With WC, we obtain for NbPtTa (P4/nmm) an average DOS within approximately ±0.2 eV of the Fermi level of 0.787 states/eV per atom. With r2SCAN meta-GGA, we obtain for Al₃S₄ (C2/m) (on the lattice of Sc3S4) an average DOS within approximately ±0.2 eV of the Fermi level of 0.201 states/eV per atom. With r2SCAN meta-GGA, we obtain for Ga5P4As (R-3m) an average DOS within approximately ±0.2 eV of the Fermi level of 0.458 states/eV per atom. With r²SCAN+SOC, we obtain for Au₂Pt₃Ti (Cmmm) an average DOS within approximately ±0.2 eV of the Fermi level of 0.487 states/eV per atom. Calculations on NiCuAl2 (Imm2) (+3% biaxial strain in the (001) plane, other dimensions held) with DFT (PBEsol) yield an average DOS within approximately ±0.2 eV of the Fermi level of 0.395 states/eV per atom, an average electron speed at the Fermi level of 6.620 10⁵ m/s, an elastic strain energy of 22.27 meV per atom and an average in-plane normal stress (+ tensile, − compressive) of 8.833 GPa. With r2SCAN meta-GGA, we obtain for KNbS3 (Pm-3m) an average DOS within approximately ±0.2 eV of the Fermi level of 0.381 states/eV per atom. Calculations on B₄Mn₂W (Immm) with DFT (PBEsol) yield an average DOS within approximately ±0.2 eV of the Fermi level of 0.339 states/eV per atom, a spin polarization near the Fermi level of -36.13 % and a largest local spin magnetic moment μ_spin of 1.701 μ_B. Calculations on Ag5Au2 (C2/m) (-2% biaxial strain in the (100) plane) with r2SCAN meta-GGA yield an average DOS within approximately ±0.2 eV of the Fermi level of 0.253 states/eV per atom, an elastic strain energy of 5.716 meV per atom and an average in-plane normal stress (+ tensile, − compressive) of -2.561 GPa. With HSE06+D3(BJ), we obtain for PtTa₂Te₆ (C2/m) (at 1 GPa) an average DOS within approximately ±0.2 eV of the Fermi level of 0.300 states/eV per atom. Calculations on CoNi2InSb (P-6m2) (+1.5% uniaxial strain along [1-100]) with OFR2 yield an average DOS within approximately ±0.2 eV of the Fermi level of 0.889 states/eV per atom. With HSE06 hybrid DFT, we obtain for CV₂ (P3̄m1) (-2.4% uniaxial strain along [0001]) an average DOS within approximately ±0.2 eV of the Fermi level of 0.307 states/eV per atom, an average electron speed at the Fermi level of 2.913 10⁵ m/s, an elastic strain energy of 9.592 meV per atom and a uniaxial tensile stress (negative in compression) of -12.49 GPa. With SCAN, we obtain for HgSnSeTe (Amm2) (on the lattice of PbSnSeTe) an average DOS within approximately ±0.2 eV of the Fermi level of 0.502 states/eV per atom and an average electron speed at the Fermi level of 5.168 10⁵ m/s. With HISS+SOC, we obtain for Co₃Si₅W (I4̄m2) (+1.6% biaxial strain in the (001) plane) an average DOS within approximately ±0.2 eV of the Fermi level of 0.206 states/eV per atom. With DFT (PBEsol), we obtain for Co2NiGa (P4/mmm) an average DOS within approximately ±0.2 eV of the Fermi level of 1.293 states/eV per atom, an average electron speed at the Fermi level of 1.673 10⁵ m/s, a spin polarization near the Fermi level of -78.71 % and a largest local spin magnetic moment μ_spin of 1.391 μ_B. Calculations on PbCoC2O6 (R-3m) with optB88-vdW yield an average DOS within approximately ±0.2 eV of the Fermi level of 0.469 states/eV per atom, a spin polarization near the Fermi level of -100 % and a largest local spin magnetic moment μ_spin of 2.538 μ_B. Calculations on Au₃Co₃Mn₂ (Pmmm) (on the lattice of Mn2Pd3Au3) with HSE06 hybrid DFT (remark: doubtful: the cell isn't fully relaxed) yield an average DOS within approximately ±0.2 eV of the Fermi level of 0.327 states/eV per atom, a spin polarization near the Fermi level of -31.56 % and a largest local spin magnetic moment μ_spin of 4.358 μ_B.